Simulation summary

Calculations on TiSc₇ (space group No. 187) with r²SCAN yield a bulk modulus K of 60 GPa.

With LDA, we obtain for L12 Pd₃Cr (space group No. 221) (applied [110]–[001] shear of +4.5%) (remark: not the ground state) a computed VBM–CBM gap of 0.00 eV.

Calculations on Mo₂Ti₂S₅Se₃ (space group No. 156) with LDA yield a N(E) within ~0.4 eV of E_F of 0.294 states/eV per atom.

Calculations on Ru₂BaSb₂ (space group No. 139) with PBEsol+DMFT yield a maximum long-time d-shell magnetic moment in the paramagnetic phase of 0.034 μ_B, a largest instantaneous d-electron local moment of 1.435 μ_B and a quasiparticle mass renormalization of 1.119.